Simulation summary

Formula; Case; Theory; Remark; Lower end of the Si–Si bond-length range [angstrom]; Largest bond length d(Si–Si) [angstrom]; Si–O bond length to the adsorbate [angstrom]
bare Si(111), with adatoms and rest atoms (2×2); "surface Si atom (bonded to 4 Si, and to O of the adsorbate; level with the adsorbate-free surface's top heavy atom) beside intact adsorbed EtOH, areal coverage of 0.65 per square nanometer"; r2SCAN+rVV10; the real surface's full reconstruction is left out; 2.42; 2.47; 2.00